Formula & Symmetry & Case & Method & Remark & Relaxed ΔW_sep per B atom (bulk-to-surface E_seg, negative if embrittling) [eV] & Relative shift of the relaxed separation work from the pure-crystal value [%] & Ideal work of separation to form two relaxed surfaces [J/m²] \\
\hline
Rh & Fm-3m & decohesion at a (111) layer of interstitial boron atoms, Γ_B = 4.0 nm⁻² (1 per 4 primitive 2D cells), cell charge q = 0, cleaved between atomic planes spaced by 2.19 Å & PBEsol on rescaled r2SCAN geometries & not checked against measurements; may be of another magnetic state & -0.12 & -1.6 & 4.83 \\